Calculated properties

Crystal & Case & Method & Remark & Result \\
\hline
amorphous gallium zinc oxide with an atomic Ga:Zn ratio of 1:2 & O atom (of a hydroxyl; neighbours Ga at 1.84 Å (which has 4 O), Ga at 1.88 Å (4 O); H at 0.996 Å; 1.0 Å from the defect) at interstitial H (charge -1; as a hydroxyl; nearest metals Ga at 2.4 Å, Ga at 2.5 Å, Zn at 2.8 Å, Ga at 2.8 Å and Zn at 3.3 Å) & DFT-r2SCAN & such values missed their lab check; a learned potential made the glass; it may ionize in a larger cell; metals trap two of the electrons, and in HSE06 such forms are almost never as stable as charge +1; includes a lasting rearrangement of the glass & quadrupole coupling C_Q of ¹⁷O 7.01 MHz; field-gradient asymmetry η 0.52 \\
amorphous In-Ga-Zn oxide (In:Ga:Zn = 10:1:1) & O atom (bonded to 3 In at 2.07 to 2.14 Å), defect-free, quenched sample 7 & r2SCAN with semicore states & such values missed their lab check; a learned potential made the glass & quadrupole coupling C_Q of ¹⁷O 4.55 MHz \\
amorphous gallium zinc oxide with an atomic Ga:Zn ratio of 5:1 & O atom (bonded to 2 Ga and 2 Zn; 3.97 Å from the defect) at an O vacancy holding one H (charge +1; as H on metal; the missing O was bonded to 3 Ga; nearest metals Ga at 1.6 Å, Ga at 2.0 Å, Ga at 3.0 Å, Ga at 3.1 Å and Zn at 3.3 Å) & HSE06 on r2SCAN geometries & such values missed their lab check; a learned potential made the glass; includes a lasting rearrangement of the glass; the sign means little, as η is near 1 & quadrupole coupling C_Q of ¹⁷O 2.67 MHz \\
amorphous gallium zinc oxide with an atomic Ga:Zn ratio of 1:1 & O atom (bonded to 2 Ga and 1 Zn; 3.49 Å from the defect) at interstitial H (charge +1; as a hydroxyl; nearest metals Ga at 2.4 Å, Ga at 2.5 Å, Zn at 2.8 Å, Zn at 2.8 Å and Ga at 3.0 Å) & LAK on r2SCAN geometries & such values missed their lab check; a learned potential made the glass & quadrupole coupling C_Q of ¹⁷O 5.14 MHz \\
In$_{2}$O$_{3}$ in the amorphous phase & O atom (bonded to 3 In at 2.10 to 2.12 Å), quenched sample no. 7, free of defects & r2SCAN with semicore states & such values missed their lab check; a learned potential made the glass & quadrupole coupling C_Q of ¹⁷O 4.86 MHz \\
amorphous 2:1:1 indium-gallium-zinc oxide & O atom (bonded to 3 In and 1 Zn; to 3 In and 1 Ga without the defect; 2.68 Å from the defect) at an O vacancy holding two H (charge 0; as two H on metals; the missing O was bonded to 1 In, 2 Ga and 1 Zn; nearest metals Ga at 1.7 Å, Zn at 1.8 Å, In at 2.2 Å, Ga at 3.1 Å and In at 3.7 Å) & LAK on r2SCAN geometries & such values missed their lab check; a learned potential made the glass & quadrupole coupling C_Q of ¹⁷O 2.19 MHz \\
amorphous indium zinc oxide with an atomic In:Zn ratio of 5:1 & O atom (bonded to 4 In; 3.03 Å from the defect) at an O vacancy (charge +2; the missing O was bonded to 4 In; nearest metals In at 2.4 Å, In at 2.4 Å, In at 2.5 Å, In at 2.6 Å and Zn at 3.7 Å) & DFT-r2SCAN & such values missed their lab check; a learned potential made the glass & quadrupole coupling C_Q of ¹⁷O 3.24 MHz; field-gradient asymmetry η 0.68 \\
amorphous In-Ga oxide (In:Ga = 2:1) & O atom (bonded to 3 In and 1 Ga; 2.78 Å from the defect) at interstitial H (charge -1; as H on metal; nearest metals In at 2.0 Å, In at 2.0 Å, Ga at 3.0 Å, Ga at 3.2 Å and In at 3.5 Å) & LAK on r2SCAN geometries & such values missed their lab check; a learned potential made the glass; usually not the lowest form at this charge; includes a lasting rearrangement of the glass & quadrupole coupling C_Q of ¹⁷O 2.33 MHz \\
amorphous indium gallium oxide with an atomic In:Ga ratio of 1:5 & O atom (bonded to 1 In and 2 Ga; 2.97 Å from the defect) at an O vacancy holding one H (charge -1; as H on metal; the missing O was bonded to 1 In and 2 Ga; nearest metals In at 1.9 Å, Ga at 2.0 Å, Ga at 2.8 Å, Ga at 3.5 Å and Ga at 3.6 Å) & DFT-r2SCAN & such values missed their lab check; a learned potential made the glass; it may ionize in a larger cell; metals trap two of the electrons, and in HSE06 such forms are almost never as stable as charge +1 & quadrupole coupling C_Q of ¹⁷O 4.59 MHz; field-gradient asymmetry η 0.89 \\
amorphous gallium zinc oxide with an atomic Ga:Zn ratio of 1:5 & O atom (bonded to 4 Zn at 1.92 to 2.12 Å), quenched sample no. 3, free of defects & r2SCAN with semicore states & such values missed their lab check; a learned potential made the glass & quadrupole coupling C_Q of ¹⁷O 3.62 MHz \\
amorphous In-Ga oxide (In:Ga = 3:1) & O atom (bonded to 3 In and 1 Ga; 3.43 Å from the defect) at an O vacancy holding one H (charge -1; as H on metal; the missing O was bonded to 3 In and 1 Ga; nearest metals In at 1.9 Å, In at 2.0 Å, Ga at 2.1 Å, In at 2.7 Å and Ga at 3.7 Å) & HSE06 on r2SCAN geometries & such values missed their lab check; a learned potential made the glass; it may ionize in a larger cell; metals trap two of the electrons, and in HSE06 such forms are almost never as stable as charge +1 & quadrupole coupling C_Q of ¹⁷O 1.70 MHz \\
low-density amorphous InGaZnO$_{4}$ (5.24 g/cm³) & O atom (bonded to 2 In and 1 Ga; 2.89 Å from the defect) at an O vacancy (charge +2; the missing O was bonded to 1 In and 2 Ga; nearest metals Ga at 2.0 Å, In at 2.6 Å, Zn at 2.8 Å, Ga at 2.8 Å and Ga at 3.2 Å) & LAK on r2SCAN geometries & such values missed their lab check; a learned potential made the glass; includes a lasting rearrangement of the glass & quadrupole coupling C_Q of ¹⁷O 4.86 MHz \\
amorphous In-Zn oxide (In:Zn = 2:1) & O atom (bonded to 3 In and 1 Zn; to 2 In and 1 Zn without the defect; 3.54 Å from the defect) at interstitial H (charge +1; as a hydroxyl; nearest metals Zn at 2.3 Å, Zn at 2.4 Å, In at 2.7 Å, Zn at 2.9 Å and In at 2.9 Å) & LAK on r2SCAN geometries & such values missed their lab check; a learned potential made the glass & quadrupole coupling C_Q of ¹⁷O -1.07 MHz \\
amorphous 2:1:3 indium-gallium-zinc oxide & O atom (bonded to 1 Ga and 2 Zn; to 1 Ga and 3 Zn without the defect; 1.62 Å from the defect) at interstitial H (charge -1; as a hydroxyl; nearest metals Zn at 2.4 Å, Ga at 2.5 Å, Ga at 2.5 Å, Ga at 2.6 Å and Zn at 3.3 Å) & LAK on r2SCAN geometries & such values missed their lab check; a learned potential made the glass; metals trap two of the electrons, and in HSE06 such forms are almost never as stable as charge +1; includes a lasting rearrangement of the glass & quadrupole coupling C_Q of ¹⁷O -3.59 MHz \\
Ga$_{2}$O$_{3}$ in the amorphous phase & O atom (bonded to 3 Ga; 3.44 Å from the defect) at an O vacancy (charge 0; the missing O was bonded to 3 Ga; nearest metals Ga at 1.6 Å, Ga at 1.7 Å, Ga at 1.8 Å, Ga at 3.2 Å and Ga at 3.4 Å) & LAK on r2SCAN geometries & such values missed their lab check; a learned potential made the glass & quadrupole coupling C_Q of ¹⁷O 4.40 MHz \\
amorphous In-Zn oxide (In:Zn = 1:5) & O atom (bonded to 4 Zn; 3.07 Å from the defect) at interstitial H (charge -1; as a hydroxyl; nearest metals Zn at 2.4 Å, Zn at 2.4 Å, Zn at 2.4 Å, Zn at 2.6 Å and Zn at 2.7 Å) & HSE06 on r2SCAN geometries & such values missed their lab check; a learned potential made the glass; metals trap two of the electrons, and in HSE06 such forms are almost never as stable as charge +1; includes a lasting rearrangement of the glass & quadrupole coupling C_Q of ¹⁷O 1.31 MHz \\